Simulation summary

Calculations on FePt3 in P4/mmm (+2.25% biaxial strain in the (001) plane, other dimensions held) with LAK yield a calculated band gap of 0.00 eV.

Calculations on fluorite-type PtSn2 in Fm-3m (-2.4% biaxial strain in the (001) plane) with r2SCAN yield a calculated band gap of 0.00 eV.